Computed values

## La2NiGa10 (I4/mmm)
r²SCAN+rVV10, quasi-harmonic to first order results
thermodynamic Gruneisen parameter γth at T = 300 K from the r2SCAN meta-GGA: 1.64
r2SCAN thermal pressure coefficient at 300 K: 3.49 MPa/K

## Ca2Mo3O8 (Cm)
r2SCAN meta-GGA results
total magnetic moment per atom: 0.00 μB/atom

## MgFeTi4O10 (Amm2)
r²SCAN+U results
modulus of rigidity (G): 72 GPa
modulus of elasticity in tension: 191 GPa

## ScIn3S6 (I4_1/amd)
r2SCAN meta-GGA results
ΔHf: -1.10 eV per atom